Computed values

| compound | space group | case | method | electron affinity [eV] | experiment |
|---|---|---|---|---|---|
| rock-salt lead selenide(110) | - | d_slab = 8.8 Å | DFT (r2SCAN) | 3.39 | PbSe (Fm-3m): electron affinity 4.2 eV |
| HfZrS4 | C2/m | sheet, 2-layer | HSE06@PBE | 4.79 | - |
| ZnSnAsP(010) | Cc | d_slab = 8.1 Å | r2SCAN+rVV10 | 4.46 | - |
| GeSiN2O(100) | P21 | d_slab = 9.6 Å | DFT (PBEsol) | 3.90 | - |
| CaCd2P2(11-20) | P-3m1 | d_slab = 6.4 Å | DFT (PBEsol) | 4.05 | - |
| PtS2 | P-3m1 | sheet, 3 layers | DFT (r2SCAN) | 4.91 | - |
| aluminum chloride | C2/m | sheet, 3-layer | PBE+D4 | 2.70 | - |
| Mg2Hg2S3Se(11-20) | R3m | d_slab = 10.5 Å | DFT (r2SCAN) | 4.36 | - |
| Sr2HfZrO6(100) | I4/m | d_slab = 11.5 Å | optB88-vdW | 2.12 | - |
| BiSbTe3 | - | sheet | DFT (r2SCAN) | 4.19 | - |
| RbYCdAs2(010) | Cmc21 | d_slab = 15.0 Å | PBE+rVV10L | 3.23 | - |
| Ga2Al2As3Sb(11-20) | R3m | d_slab = 10.2 Å | DFT (PBEsol) | 4.45 | - |